First-principles data

At the ωB97M-V//PBE0-D3(BJ) level, the gas-phase reaction Zn(iBu)2 → ZnH(iBu) + Me2C=CH2 (remark: not checked against measurements) shows a 298 K reaction enthalpy of 89.0 kJ/mol, a Gibbs energy change on reaction at 298 K and 1 bar of 37 kJ/mol, a Gibbs energy change on reaction at 500 K and 1 bar of -2 kJ/mol and a Gibbs energy change on reaction at 700 K and 1 bar of -40 kJ/mol. According to CCSD(T)//ωB97X-D3(BJ), gas-phase ligand exchange between Ga(CH₃)₃ and Si₂H₆ to form GaH(CH₃)₂ and CH₃SiH₂SiH₃ (remark: not checked against measurements) has a ΔHr(T = 298 K) of -2.0 kJ/mol. According to ωB97M(2)//PBE0-D3(BJ), the gas-phase reaction Zr(OMe)3(OEt) → ZrH(OMe)3 + MeCHO (remark: not checked against measurements) has a 298 K reaction enthalpy of 228.2 kJ/mol. At the ωB97M-V//ωB97X-D3(BJ) level, gas-phase NH₃ activation by Pt(CH₃)₂(CO)₂ through oxidative addition to yield PtH(CH₃)₂(NH₂)(CO)₂ (remark: this method missed its lab check on transition metals' reaction enthalpies) shows a ΔHr(T = 298 K) of 164.2 kJ/mol, a Gibbs free energy of reaction at 100 °C and 1 bar of 219.7 kJ/mol, a Gibbs free energy of reaction at 200 °C and 1 bar of 234.8 kJ/mol, a Gibbs free energy of reaction at 300 °C and 1 bar of 249.8 kJ/mol and a Gibbs free energy of reaction at 400 °C and 1 bar of 264.7 kJ/mol. According to RPBE//PBE0-D3(BJ), the gas-phase reaction Cu(acac)2 → Cu(CH3C(O)CHCO)(acac) + CH3 (acac: acetylacetonate) (remark: not checked against measurements) has a ΔHr(T = 298 K) of 234.7 kJ/mol. According to r2SCAN-D4//PBE0-D3(BJ), the gas-phase reaction TeH(CF3) → Te + CHF3 (remark: not checked against measurements; spin-orbit coupling is treated only roughly) has a 298 K reaction enthalpy of 53.8 kJ/mol. According to optB88-vdW//PBE0-D3(BJ), the gas-phase reaction SiCl2(CH3)2 → SiCl(CH2)(CH3) + HCl (remark: not checked against measurements) has a ΔHr(T = 298 K) of 314.6 kJ/mol. According to PW6B95-D3(BJ)//ωB97X-D3(BJ), the gas-phase ligand exchange Si(CH3)3(N(CH3)2) + BH3 → SiH(CH3)2(N(CH3)2) + BH2CH3 (remark: not checked against measurements) has a ΔHr(T = 298 K) of -12.2 kJ/mol.